Computed values

| Crystal | Symmetry | System | Functional | Remark | Result |
|---|---|---|---|---|---|
| Au3SnSb2 | Fmmm | - | PBEsol | - | density of states N(E) averaged over approximately E_F ± 0.4 eV 0.458 states/eV per atom |
| Zr2S | P-3m1 | - | PBEsol | - | density of states N(E) averaged over approximately E_F ± 0.4 eV 0.569 states/eV per atom |
| Ag3SbO4 | P-43n | +2% uniaxial strain along [110], other dimensions held | BEEF-vdW | - | density of states N(E) averaged over approximately E_F ± 0.4 eV 0.402 states/eV per atom; E(ε) − E(0) 1.094 meV per atom; uniaxial tensile stress (negative in compression) 1.189 GPa |
| Pd6CuAu2Zn3 | Cmmm | at 5 GPa | BLYP | - | density of states N(E) averaged over approximately E_F ± 0.4 eV 0.263 states/eV per atom |
| Zr8Si3Ge | P422 | - | PBEsol | - | density of states N(E) averaged over approximately E_F ± 0.4 eV 0.581 states/eV per atom; Voigt–Reuss–Hill shear modulus 91.08 GPa; Hill-averaged Young's modulus 222.4 GPa; highest Gamma-point phonon wavenumber of the calculated cell 335.0 cm⁻¹; mixing energy relative to Zr2Si and Zr2Ge in the I4/mcm structure 1.051 meV per atom; Poisson's ratio from the Hill-averaged bulk and shear moduli 0.221 |
| Y3LuB4 | Cm, monoclinic | - | PBEsol | - | density of states N(E) averaged over approximately E_F ± 0.4 eV 0.637 states/eV per atom; Voigt–Reuss–Hill shear modulus 51.94 GPa; Hill-averaged Young's modulus 125.6 GPa; highest Gamma-point phonon wavenumber of the calculated cell 966.3 cm⁻¹; mixing energy relative to YB and LuB in the Cmcm structure 3.834 meV per atom; Poisson's ratio from the Hill-averaged bulk and shear moduli 0.209 |
| TiFe2Co2Au | Imm2, orthorhombic | - | r²SCAN+rVV10 | doubtful | density of states N(E) averaged over approximately E_F ± 0.4 eV 0.640 states/eV per atom; spin polarization near the Fermi level -41.97 %; highest spin moment of any atom 2.772 μ_B; mixing energy relative to TiCo4Au and TiFe4Au in the F-43m structure -49.93 meV per atom |
| La3Hf2ScGa6 | Cmmm, orthorhombic | - | rVV10 | - | density of states N(E) averaged over approximately E_F ± 0.4 eV 0.775 states/eV per atom |
| Mn3PdAs | P-4m2 | - | PBEsol | - | density of states N(E) averaged over approximately E_F ± 0.4 eV 0.706 states/eV per atom; highest Gamma-point phonon wavenumber of the calculated cell 307.7 cm⁻¹; highest spin moment of any atom 3.365 μ_B |
| Pt3Mg | Pm-3m, cubic | - | LAK | - | density of states N(E) averaged over approximately E_F ± 0.4 eV 0.773 states/eV per atom |
| YLu5Ru4In2 | I4/mmm | - | r²SCAN | - | density of states N(E) averaged over approximately E_F ± 0.4 eV 0.446 states/eV per atom; highest Gamma-point phonon wavenumber of the calculated cell 196.8 cm⁻¹; mixing energy relative to Y3Ru2In and Lu3Ru2In in the P4/mmm structure 8.426 meV per atom |
| Zr4C3O | Pm-3m | - | r²SCAN | - | density of states N(E) averaged over approximately E_F ± 0.4 eV 0.252 states/eV per atom; highest Gamma-point phonon wavenumber of the calculated cell 525.4 cm⁻¹ |
| ordered WReTe0.5S0.5Se3 | Pm, monoclinic | - | SCAN | - | density of states N(E) averaged over approximately E_F ± 0.4 eV 0.359 states/eV per atom |
| La2Se | Cmc21, orthorhombic | - | r²SCAN | - | density of states N(E) averaged over approximately E_F ± 0.4 eV 1.310 states/eV per atom |
| ordered SnS1.5Te0.25Se0.25 | Pm, monoclinic | - | r²SCAN+D3(BJ) | - | density of states N(E) averaged over approximately E_F ± 0.4 eV 0.073 states/eV per atom; highest Gamma-point phonon wavenumber of the calculated cell 335.3 cm⁻¹; mixing energy relative to Sn2S3Se and Sn2S3Te in the Pmn21 structure 2.527 meV per atom |
| Fe2AuC | C2/m, monoclinic | - | LDA | - | density of states N(E) averaged over approximately E_F ± 0.4 eV 0.756 states/eV per atom; spin polarization near the Fermi level -60.96 %; highest spin moment of any atom 1.665 μ_B |
| Ta2Nb2Co | I4/mmm | - | r²SCAN | - | density of states N(E) averaged over approximately E_F ± 0.4 eV 0.853 states/eV per atom; highest Gamma-point phonon wavenumber of the calculated cell 252.9 cm⁻¹ |
| Nb6C2ON3 | Cm, monoclinic | under biaxial strain of +1.2% in the (001) plane | r²SCAN | - | density of states N(E) averaged over approximately E_F ± 0.4 eV 0.149 states/eV per atom; E(ε) − E(0) 5.661 meV per atom; average in-plane normal stress (+ tensile, − compressive) 6.381 GPa |
| HfInN2 | P4/mmm | - | vdW-DF2 | - | density of states N(E) averaged over approximately E_F ± 0.4 eV 0.314 states/eV per atom; mixing energy relative to HfN and InN in the Fm-3m structure 147.6 meV per atom |
| Pt2SO | Fmmm, orthorhombic | - | r²SCAN | - | density of states N(E) averaged over approximately E_F ± 0.4 eV 0.154 states/eV per atom; Voigt–Reuss–Hill shear modulus 36.13 GPa; Hill-averaged Young's modulus 100.9 GPa; highest Gamma-point phonon wavenumber of the calculated cell 538.5 cm⁻¹; mixing energy relative to PtS and PtO in the P42/mmc structure 57.29 meV per atom; Poisson's ratio from the Hill-averaged bulk and shear moduli 0.397 |
| Hg2AuCu | P4/mmm, tetragonal | - | LDA | - | density of states N(E) averaged over approximately E_F ± 0.4 eV 0.302 states/eV per atom |
| TiNbCu4 | Immm, orthorhombic | - | PBEsol | doubtful: it relaxed to a cell whose proportions differ from the given one's by over 8% | density of states N(E) averaged over approximately E_F ± 0.4 eV 0.466 states/eV per atom |
| Ta2TiCo9 | P-3m1, trigonal | under biaxial strain of +1.5% in the (0001) plane | r²SCAN+SOC | - | density of states N(E) averaged over approximately E_F ± 0.4 eV 0.936 states/eV per atom; E(ε) − E(0) 8.690 meV per atom; average in-plane normal stress (+ tensile, − compressive) 7.999 GPa |
| Mo6BGe2 | P-31m, trigonal | - | HISS | - | density of states N(E) averaged over approximately E_F ± 0.4 eV 0.426 states/eV per atom; highest Gamma-point phonon wavenumber of the calculated cell 661.0 cm⁻¹ |